Calculated properties

Formula & Functional & Remark & Dissociation energy (T = 0 K) [eV] \\
\hline
reaction WCl(OH)⁺(g) → W(OH)(g) + Cl⁺(g) & ωB97M-V//ωB97X-D3(BJ) & not checked against measurements; a ground state's spin is unsure & 10.18 \\